Simulation summary

C5MoSi4 [R3m, No. 160], N(C) (site 1 of 5), x_N = 20% by r²SCAN (remark: doubtful: the average over energy may be far from the value at the Fermi level itself, and can even change the other way) => DOS near EF (about ±0.4 eV) 0.178 states/eV per atom
C2Ge5Si [P3m1, No. 156], As(Ge) (next to 3 Ge and 1 Si), substitution level 1/20 by GFN1-xTB (tight binding) => DOS near EF (about ±0.4 eV) 0.117 states/eV per atom
Ge2Pd6Si [P3, No. 143], As(Ge) (9-fold site), substitution level 1/6 by GGA-PBE => DOS near EF (about ±0.4 eV) 0.192 states/eV per atom
B1 zirconium mononitride, O(N), substitution level 1/27 by DFT-LDA => DOS near EF (about ±0.4 eV) 0.316 states/eV per atom
iridium dioxide (IrO2) [P42/mnm, No. 136], Cr(Ir), substitution level 1/8 by GGA-PBE => DOS near EF (about ±0.4 eV) 0.441 states/eV per atom, spin polarization near EF 7.57 %, total magnetic moment per cell 1.524 μB, highest spin magnetic moment among all atomic sites 2.495 μB
GeSi3Ti3W [Pm, No. 6], Va(Ti)⁰ (next to 2 Ge, 4 Si and 6 Ti), simulation box of 32 atoms by GGA-PBE => DOS near EF (about ±0.4 eV) 0.690 states/eV per atom
gamma-CuTi-type AgTi, In(Ag), x_In = 12.5% by DFT-LDA => DOS near EF (about ±0.4 eV) 0.620 states/eV per atom
Hf3ZrC2N2 [Pmm2] by r²SCAN+rVV10 => DOS near EF (about ±0.4 eV) 0.195 states/eV per atom
AsGa3Sb2 [P3m1, No. 156] by r²SCAN+rVV10 (remark: doubtful) => DOS near EF (about ±0.4 eV) 0.038 states/eV per atom
Al3V2As3 [R32], Mg substituting for Al, 8.33% Mg by GGA-PBE => DOS near EF (about ±0.4 eV) 0.568 states/eV per atom, spin polarization near EF -4.08 %, total magnetic moment per cell 10.88 μB, highest spin magnetic moment among all atomic sites 1.425 μB
Hf3Sb2W3 [R32, No. 155] by GGA-PBEsol => DOS near EF (about ±0.4 eV) 0.535 states/eV per atom
Al2C2Hf3Ti [P3m1, No. 156], Zr(Ti), substitution level 1/4 by GGA-PBE => DOS near EF (about ±0.4 eV) 0.342 states/eV per atom
Hf6N7Zr [C2/m, No. 12] by r²SCAN => DOS near EF (about ±0.4 eV) 0.301 states/eV per atom
covellite cupric sulfide, Va(S)⁰ (5-fold site), simulation box of 36 atoms by r²SCAN => DOS near EF (about ±0.4 eV) 0.377 states/eV per atom
CHf2N4Ti3 [R-3m, No. 166], substitutional vanadium impurity at the titanium site (site 2 of 2), substitution level 1/12 by r²SCAN => DOS near EF (about ±0.4 eV) 0.365 states/eV per atom
N3Ta2V [P-6, No. 174], Nb(Ta) (6-fold site), doped with 16.7% niobium and biaxially strained by -2.25% in the (0001) plane by GGA-PBE (remark: doubtful) => DOS near EF (about ±0.4 eV) 0.187 states/eV per atom